DFT results

Task: estimate the r²SCAN with a full core hole result for an O atom (neighbours Ga at 1.94 Å (which has 5 O), Zn at 1.97 Å (4 O), Zn at 2.09 Å (4 O), In at 2.16 Å (5 O)) in amorphous InGaZnO4 of low density (5.24 g/cm³) (defect-free, quenched sample 1, 1 eV broadening, energy scale calibrated to ZnO's measured peak) (remark: not checked against measurements; a learned potential made the glass).
Answer: O K-edge XANES peak height (absolute cross section, peak 1 of 3) 1.17 Mb, peak absorption cross section at the oxygen K edge (2nd peak out of 3) 0.67 Mb and σ$_{abs}$ at the 3rd of 3 O K-edge peaks 0.91 Mb

Task: estimate the LAK with a full core hole on r²SCAN geometries result for an O atom (neighbours Ga at 1.84 Å (which has 4 O), Ga at 1.84 Å (4 O), In at 2.20 Å (6 O)) in amorphous InGaZnO_x (In/Ga/Zn molar ratio 4/2/3) (quenched sample no. 3, free of defects, convolved with a 1 eV broadening function, energies calibrated on the observed peak of ZnO) (remark: not checked against measurements; a learned potential made the glass).
Answer: O K-edge XANES peak height (absolute cross section, peak 1 of 3) 1.22 Mb, peak absorption cross section at the oxygen K edge (2nd peak out of 3) 0.94 Mb and σ$_{abs}$ at the 3rd of 3 O K-edge peaks 0.34 Mb